Simulation summary

Q: What does r2SCAN give for orthorhombic BiSbF₆ (space group Amm2, orthorhombic)?
A: The E_f is -2.48 eV atom⁻¹.

Q: What does revTPSS give for ScRuZn2 (space group I4/mmm) (remark: doubtful: it includes the strain energy of another functional's geometry)?
A: The E_f is -0.39 eV atom⁻¹.